Al [Fm-3m], random distribution of Nb on the Al sublattice, N_defects/N_sites = 2.9/100 | GGA-PBEsol | typical Nb–Nb nearest-neighbor distance 4.41 angstrom | typical distance d(Nb–Al) to the closest Al atom 2.79 angstrom | typical Al–Al nearest-neighbor distance 2.81 angstrom
gaseous Ga(NH2)(NHtBu)2, name: amidobis(tert-butylamido)gallium | r2SCAN-D4//ωB97X-D3(BJ) (remark: this method's mean absolute error is over its lab check's limit) | vertical ionization potential 7.37 eV
bare amorphous InGaZnO4, reaction ZrCl4 → ZrCl3* + Cl* (dissociative adsorption), 1.16 nm² cell | RPBE//r2SCAN+rVV10 (remark: r2SCAN+rVV10 missed its lab check on barriers; one patch of a glass that a learned potential made) | intrinsic activation energy (adsorbed state to transition state) 0.43 eV | saddle-point energy relative to the reactant asymptote -1.09 eV | reverse activation barrier E_a,r 0.02 eV
amorphous InGaZnO_x (In/Ga/Zn molar ratio 2/1/3), O atom (bonded to 3 In and 1 Zn; 2.26 Å from the defect) at an O vacancy (charge +2; the missing O was bonded to 1 In, 1 Ga and 2 Zn; nearest metals Zn at 2.2 Å, Ga at 2.3 Å, Zn at 2.4 Å, In at 2.6 Å and Zn at 3.4 Å) | LAK on r2SCAN geometries (remark: such values missed their lab check; a learned potential made the glass) | ¹⁷O quadrupolar coupling constant C_Q 2.42 MHz
Si₀.₅Ge₀.₅(100) with the buckled-dimer p(2×2) reconstruction, originally bare, with an adsorbed H density of 9.8 atoms nm⁻², cell area 1.23 nm² | r2SCAN+rVV10 (remark: a rebuilt layer, which a real surface needn't reach; one random arrangement of the alloy) | q_Si from Bader analysis before modification, averaged over surface Si that will bond to 1 added H 0.02 e | Q_Bader (mean, after modification) of surface Si bonded to 1 added H 0.86 e | average intact back-bond distance to Ge and Si prior to modification, for surface Si subsequently coordinated by 1 added H 2.348 angstrom | mean bond length of the unbroken Si–Ge and Si–Si backbonds after surface modification (surface Si bound to 1 of the added H atoms) 2.376 angstrom
AlRu [Pm-3m], random distribution of Ge on the Al sublattice, 6.1 defects per 100 lattice sites, i.e. 12% of the Al sublattice | r2SCAN on PBEsol geometries | density of states at the Fermi level 0.70 states/(eV atom)
H-saturated Si(100)-2×1 (two H per dimer, one on each Si), reaction Si-H* + Ge2H6 → Si-GeH3* + GeH4 (ligand exchange on a hydrogen-ended surface; GeH3 = germyl), simulation cell of area 1.18 nm² | transition-state theory on HSE06-D3(BJ)//r2SCAN+rVV10 (remark: not checked against measurements) | log10 of the gas-surface reaction rate per available site (s⁻¹) at a reactant partial pressure of 1 Torr and 100 °C -23.7 | log10 of the gas-surface reaction rate per available site (s⁻¹) at a reactant partial pressure of 1 Torr and 200 °C -18.3 | log10 of the gas-surface reaction rate per available site (s⁻¹) at a reactant partial pressure of 1 Torr and 300 °C -14.7 | log10 of the gas-surface reaction rate per available site (s⁻¹) at a reactant partial pressure of 1 Torr and 400 °C -12.2 | log10(k/s⁻¹) from the adsorbed state at 100 °C -19.1 | log10(k/s⁻¹) from the adsorbed state at 200 °C -12.3
bilayer of BiTeBr (Te-Bi-Br from the bottom) on BiTeBr (Br-Bi-Te from the bottom) in AcB CaB stacking, bottom-up stacking notation, uppercase anions | rev-vdW-DF2 (remark: not checked against measurements) | VB edge position relative to E_vac on the upper side -6.284 eV